Relaxed structures from a DFT study of these cases:
- Sb in place of one Al atom in the top plane of the Al/Ru-terminated RuAl(110) surface
- Sb in place of one Al atom 2.1 Å below the Al/Ru-terminated RuAl(110) surface
- Sb in place of one Al atom 4.2 Å below the Al/Ru-terminated RuAl(110) surface

They can include metastable forms, forms that only their symmetry keeps from distorting, and reference structures, such as a clean host or a free molecule. Many lattices were held, and may come from another functional. Learned potentials proposed many of the starting structures, and made any amorphous part.

A slab (35 Al, 36 Ru and 1 Sb atoms), relaxed in rev-vdW-DF2 with the first 24 atoms held:
72
Lattice="8.9748 0 0 -2.9916 8.4615 0 0 0 24.1" pbc="T T F"
Ru 4.487 0 5.5
Al 1.994 0.705 5.5
Ru -0.499 1.41 5.5
Al 5.983 2.115 5.5
Ru 3.49 2.821 5.5
Al 0.997 3.526 5.5
Ru -1.496 4.231 5.5
Al 4.986 4.936 5.5
Ru 2.493 5.641 5.5
Al 0 6.346 5.5
Ru -2.493 7.051 5.5
Al 3.989 7.756 5.5
Al 0 0 7.615
Ru 6.482 0.705 7.615
Al 3.989 1.41 7.615
Ru 1.496 2.115 7.615
Al -0.997 2.821 7.615
Ru 5.485 3.526 7.615
Al 2.992 4.231 7.615
Ru 0.499 4.936 7.615
Al -1.994 5.641 7.615
Ru 4.487 6.346 7.615
Al 1.994 7.051 7.615
Ru -0.499 7.756 7.615
Al 1.995 0.705 9.713
Ru -0.499 1.41 9.718
Al 5.983 2.115 9.711
Ru 3.49 2.821 9.728
Al 0.997 3.527 9.711
Ru -1.497 4.231 9.718
Al 4.985 4.936 9.713
Ru 2.492 5.643 9.725
Al -0.001 6.346 9.711
Ru -2.493 7.051 9.718
Al 3.989 7.757 9.71
Ru 1.497 8.46 9.726
Al 0.003 0 11.828
Ru 6.482 0.702 11.831
Ru 1.502 2.12 11.828
Al -0.997 2.821 11.825
Ru 5.478 3.521 11.828
Al 2.985 4.249 11.85
Ru 0.498 4.939 11.831
Al 6.977 5.642 11.828
Ru 4.483 6.351 11.829
Ru -0.494 7.752 11.829
Al 3.995 1.392 11.85
Al 1.994 7.051 11.858
Al 2.002 0.699 13.919
Ru -0.491 1.416 13.921
Al 5.981 2.104 13.929
Ru 3.49 2.821 13.913
Al 0.999 3.537 13.929
Ru 7.471 4.225 13.921
Al 4.978 4.943 13.919
Al -0.02 6.337 13.938
Ru -2.494 7.052 13.928
Al 4.008 7.765 13.938
Ru 2.484 5.667 13.991
Ru 1.504 8.436 13.992
Ru 6.486 0.746 16.039
Ru 1.482 2.093 16.01
Al -0.997 2.82 16.038
Ru 5.5 3.549 16.01
Ru 0.494 4.895 16.038
Al -1.957 5.653 16.04
Ru 4.521 6.301 16.035
Ru -0.532 7.801 16.035
Al 5.946 8.45 16.04
Al 3.979 1.48 16.051
Al 3.002 4.161 16.051
Sb 1.994 7.051 16.435

A slab (35 Al, 36 Ru and 1 Sb atoms), relaxed in rev-vdW-DF2 with the first 24 atoms held:
72
Lattice="8.9748 0 0 -2.9916 8.4615 0 0 0 24.1" pbc="T T F"
Ru 4.487 0 5.5
Al 1.994 0.705 5.5
Ru -0.499 1.41 5.5
Al 5.983 2.115 5.5
Ru 3.49 2.821 5.5
Al 0.997 3.526 5.5
Ru -1.496 4.231 5.5
Al 4.986 4.936 5.5
Ru 2.493 5.641 5.5
Al 0 6.346 5.5
Ru -2.493 7.051 5.5
Al 3.989 7.756 5.5
Al 0 0 7.615
Ru 6.482 0.705 7.615
Al 3.989 1.41 7.615
Ru 1.496 2.115 7.615
Al -0.997 2.821 7.615
Ru 5.485 3.526 7.615
Al 2.992 4.231 7.615
Ru 0.499 4.936 7.615
Al -1.994 5.641 7.615
Ru 4.487 6.346 7.615
Al 1.994 7.051 7.615
Ru -0.499 7.756 7.615
Ru 4.487 0.004 9.72
Al 1.994 0.703 9.714
Ru 8.474 1.414 9.719
Al 5.982 2.119 9.709
Ru 3.488 2.82 9.725
Al 0.997 3.526 9.712
Ru -1.494 4.232 9.726
Al 4.987 4.932 9.709
Ru 2.495 5.637 9.719
Al 0 6.348 9.714
Ru 6.482 7.047 9.72
Al 3.989 7.756 9.716
Al 0.034 0.014 11.811
Ru 6.478 0.714 11.834
Al 3.986 1.41 11.846
Ru 1.5 2.122 11.835
Al -0.998 2.82 11.846
Ru 5.485 3.526 11.832
Al 2.992 4.231 11.846
Ru 0.495 4.929 11.835
Al -1.992 5.641 11.846
Ru 4.491 6.337 11.835
Al 1.96 7.037 11.811
Ru -0.498 7.756 11.841
Al 1.984 0.71 13.949
Al 0.997 3.526 13.946
Al 0.011 6.34 13.949
Ru 4.457 0.007 13.962
Ru -0.483 1.433 13.962
Al 5.964 2.166 13.958
Ru 3.479 2.816 13.952
Ru -1.484 4.235 13.952
Al 5.005 4.885 13.958
Ru 2.478 5.618 13.962
Ru -2.463 7.044 13.963
Sb 3.989 7.756 13.99
Ru 6.464 0.752 16.092
Al 3.972 1.418 16.084
Ru 1.489 2.123 16.055
Al -0.997 2.834 16.081
Ru 5.486 3.525 16.074
Al 2.993 4.217 16.081
Ru 0.507 4.928 16.055
Al -1.977 5.633 16.084
Ru 4.506 6.299 16.092
Ru -0.498 7.756 16.051
Al 0.023 0.009 16.158
Al 1.973 7.042 16.158

A slab (35 Al, 36 Ru and 1 Sb atoms), relaxed in rev-vdW-DF2 with the first 24 atoms held:
72
Lattice="8.9748 0 0 -2.9916 8.4615 0 0 0 24.1" pbc="T T F"
Ru 4.487 0 5.5
Al 1.994 0.705 5.5
Ru -0.499 1.41 5.5
Al 5.983 2.115 5.5
Ru 3.49 2.821 5.5
Al 0.997 3.526 5.5
Ru -1.496 4.231 5.5
Al 4.986 4.936 5.5
Ru 2.493 5.641 5.5
Al 0 6.346 5.5
Ru -2.493 7.051 5.5
Al 3.989 7.756 5.5
Al 0 0 7.615
Ru 6.482 0.705 7.615
Al 3.989 1.41 7.615
Ru 1.496 2.115 7.615
Al -0.997 2.821 7.615
Ru 5.485 3.526 7.615
Al 2.992 4.231 7.615
Ru 0.499 4.936 7.615
Al -1.994 5.641 7.615
Ru 4.487 6.346 7.615
Al 1.994 7.051 7.615
Ru -0.499 7.756 7.615
Ru 4.488 0 9.721
Al 1.994 0.702 9.718
Ru 8.473 1.402 9.73
Al 5.989 2.113 9.718
Ru 3.496 2.805 9.714
Al 0.963 3.512 9.688
Ru -1.496 4.231 9.736
Al 5.021 4.949 9.688
Ru 2.487 5.656 9.713
Al -0.005 6.348 9.718
Ru -2.49 7.059 9.73
Al 3.989 7.759 9.718
Ru 6.493 0.709 11.85
Ru -0.508 7.751 11.85
Al 0.001 0 11.86
Al 4.008 1.357 11.864
Ru 1.485 2.094 11.854
Al -0.987 2.815 11.86
Ru 5.51 3.516 11.853
Sb 2.992 4.231 11.86
Ru 0.473 4.945 11.854
Al 6.971 5.645 11.86
Ru 4.499 6.367 11.853
Al 1.976 7.104 11.864
Ru 4.489 -0.001 13.987
Al 1.996 0.702 13.968
Ru 8.474 1.403 13.97
Al 5.988 2.113 13.967
Ru 3.497 2.806 13.999
Al 0.964 3.511 14.012
Ru -1.494 4.23 13.966
Al 5.022 4.949 14.011
Ru 2.488 5.654 14
Al -0.003 6.348 13.967
Ru -2.488 7.056 13.969
Al 3.99 7.758 13.968
Ru 6.491 0.71 16.068
Al 3.994 1.394 16.114
Ru 1.503 2.104 16.082
Al -0.987 2.825 16.086
Ru 5.488 3.511 16.082
Al 2.994 4.229 16.109
Ru 0.5 4.948 16.082
Al 6.975 5.634 16.086
Ru 4.483 6.354 16.081
Al 1.994 7.066 16.114
Ru -0.503 7.75 16.069
Al -2.99 8.46 16.086
